DFT results

Compound  Symmetry  Method  Result  experiment
Si in Ge(001) at +1% strain under Te at Δμ = −0.2 eV  -  r2SCAN  surface energy per unit area 0.349 J m⁻²; distance to the nearest boundary in the phase diagram 0.71 eV; energy change upon segregation ΔE_seg -0.111 eV  -
rock-salt HgPo  -  PBEsol  magnetic moment 0.00 Bohr magnetons per atom  -
VMoO5  Cm, #8  r²SCAN+U  theoretical energy gap 1.20 eV  VMoO5 (P4/n): optical gap = 0.9 eV (direct allowed extrapolation, lower of two edges, photoacoustic spectroscopy)
Ir2BeB2  P63/mmc, #194  r2SCAN  mass per unit volume 13.26 g/cm³; energy relative to competing phases 179 meV per atom; E_coh 6.37 eV/atom; N(EF) 0.25 per eV per atom  -